Computed values

Al1 N2 Sc1 [Cm, No. 8], germanium substituting for aluminum (Ge_{Al}) (site 3 of 3), 1 of 9 replaced
functional: r2SCAN meta-GGA
lattice parameter a: 10.06 Å
b: 3.018 Å
c lattice constant: 8.684 Å
average distance from the impurity site to the 6 nearest atoms: 2.089 Å
change in average atomic volume: 0.258 %

In1 N5 Sc2 Y2 [I4/mmm, No. 139]
functional: DFT (PBEsol)
G_Hill: 116.9 GPa
VRH Young's modulus: 289.1 GPa
single-crystal elastic constant C11: 351.1 GPa
single-crystal elastic constant C12: 80.69 GPa
single-crystal elastic constant C13: 108.1 GPa

Ni3 O8 Zn2 [P63mc, No. 186], neutral nickel on the zinc site (Ni_{Zn}) (6-fold site), supercell size: 26 atoms
functional: PBE0
computed max. energy gap near E_F: 2.178 eV
computed electronic gap between occupied and empty levels: 2.178 eV
total magnetization of the cell: 2 μB
largest on-site spin moment: 1.620 μB

Hg1 Mg3 S2 Te2 [P3m1, No. 156], (11-20) slab, thickness t = 6.5 Å
functional: PET-OMat-S+D3(BJ) (machine-learned potential)
surface energy σ: 0.43 J m⁻²